Computed values

ScTi2AlC (P4/mmm) by DFT-r2SCAN -> ε′(633 nm) 12, Im(ε) at 633 nm 23
Sr2Pd3CuSb4 (P-4m2) by DFT-r2SCAN -> ε′(633 nm) -4.7, Im(ε) at 633 nm 6.6
Tm2NiAs2 (P63/mmc) by DFT-r2SCAN -> ε′(633 nm) 7.4, Im(ε) at 633 nm 8.0
Nb3WMo8 (Immm) by DFT-r2SCAN -> ε′(633 nm) -1.6, Im(ε) at 633 nm 26
TaAl28 (I-43m) by DFT-r2SCAN -> ε′(633 nm) -52, Im(ε) at 633 nm 33
Ca2RhPt3Ga4 (P-4m2) by DFT-r2SCAN -> ε′(633 nm) -8.9, Im(ε) at 633 nm 19
Au3Al (C2/m) by DFT-r2SCAN -> ε′(633 nm) -12, Im(ε) at 633 nm 14
Ca2LaScSe4 (P2/m) by r2SCAN+rVV10 -> ε′(633 nm) 1.9, Im(ε) at 633 nm 2.0